Computed values

We ran DFT (r2SCAN) on a (0001) slab of BaGa3Ni5 (P-6m2, no. 187) (spin-restricted) and found that its γ_surf is 0.85 J m⁻².